| Compound | Symmetry | Case | experimental value | Functional | Remark | Result |
|---|---|---|---|---|---|---|
| orthorhombic TaMn₂Co₃Sb₃ | Imm2, orthorhombic | - | - | r2SCAN | - | mean atomic volume 17.0 Å^3/atom |
| cubic PdSn₂ | Fm3̄m, cubic | (100) face | - | PBEsol | - | vacuum work function 4.48 eV |
| rhombohedral Ge₅O(AsO₄)₆ | R3̄c, rhombohedral | - | - | r²SCAN+rVV10, averaged at 300 K | - | ⟨mh*⟩ 8.67 mₑ |
| monoclinic VWO₅ | C2/m, monoclinic | - | - | r²SCAN+U+rVV10 | - | mass per unit volume 5.88 g/cm3; decomposition energy ΔEd (compound minus competing phases) 54 meV atom⁻¹ |
| monoclinic GeTa₂O₆ | Cc, monoclinic | - | - | G0W0 with spin-orbit coupling | - | theoretical energy gap 3.99 eV |
| KCu3O4 | Pm-3n | (221) surface | - | r²SCAN+U+rVV10 | - | γ_surf 0.64 J/m² |
| rhombohedral Li₁₄Ir₅B₁₀C₁₀ | R3̄m, rhombohedral | - | - | r²SCAN+D4 | the magnetic order is undecided | magnetization M 0.00 Bohr magnetons per atom |
| rhombohedral V₂(PO₄)₃ | R3̄, rhombohedral | (011̄2) face | - | r²SCAN+U | - | adsorption energy of H -2.20 eV |
| Zr4In2GaN2 | P3m1 | - | - | r2SCAN | - | magnetization M 0.00 Bohr magnetons per atom |
| triclinic CuZn₁₄Ga₃Al₆TaV₇N₃₂ | P1, triclinic | - | - | r2SCAN | - | magnetization M 0.00 Bohr magnetons per atom |
| Ba2AlB4O9Cl | P42nm | - | - | r2SCAN | - | area-averaged γ of the equilibrium crystal shape (ECS) 0.89 J/m²; Wulff area fraction of the main facet family 46 % |
| tetragonal CrNb₄V₂SiO₂₀ | P4̄, tetragonal | (001) face | - | HSE06, as a correction to r²SCAN | - | HSE06 ionization potential 9.84 eV; E_vac − EC (HSE06) 6.66 eV |
| Bi6Hf9Te16 | P-3 | - | - | r²SCAN+rVV10 | - | degree of elongation of the equilibrium particle shape 1; flatness of the Wulff polyhedron 3.22; Wulff area fraction of the main facet family 59 %; area-averaged γ of the equilibrium crystal shape (ECS) 0.30 J/m²; nanoparticle formation energy (size 5 nm) -0.634 eV atom⁻¹; Wulff shape sphericity Ψ 0.72 |
| Ta4N5 | I4/m | - | - | r2SCAN | - | magnetization M 0.00 Bohr magnetons per atom |
| tetragonal aluminum oxyhydroxide (AlO(OH)) | I4/m, tetragonal | - | AlO(OH) (boehmite, Cmcm): formation enthalpy = -1000 kJ/mol, or -2.591 eV/atom (298 K) | r2SCAN | - | formation energy from the elements -2.43 eV atom⁻¹ |
| monoclinic Ni₈OSe₁₅ | Cm, monoclinic | - | - | r2SCAN | - | K0 78 GPa |
| cubic Hf₄Os₇Ge₆ | Im3̄m, cubic | - | - | r2SCAN | - | mean atomic volume 15.8 Å^3/atom |
| cubic Sr₃CdO₄ | Pm3̄m, cubic | - | - | HSE06 | - | mean atomic volume 16.1 Å^3/atom |
| monoclinic Rb₂HgH₄ | P2₁/m, monoclinic | (011) face | - | r2SCAN | - | γ_surf 0.13 J/m² |
| hexagonal ScHfSb | P6₃/mmc, hexagonal | spin polarisation off | - | r2SCAN | - | formation energy from the elements -0.42 eV atom⁻¹ |
| monoclinic KTmZrSe₄ | P2₁/c, monoclinic | - | - | r²SCAN+rVV10 | - | formation energy from the elements -1.83 eV atom⁻¹ |
| tetragonal Ta₅HgBi₂ | P4/mmm, tetragonal | - | - | r2SCAN | - | formation energy from the elements 0.02 eV atom⁻¹ |
| trigonal Hf₂N₂Te | P3̄m1, trigonal | (0001) face | - | r2SCAN | - | γ_surf 0.63 J/m² |
| Ba2ThO4 | Pbam | - | - | r2SCAN | - | mass per unit volume 7.01 g/cm3; decomposition energy ΔEd (compound minus competing phases) -20 meV atom⁻¹; atomization energy per atom 6.45 eV atom⁻¹ |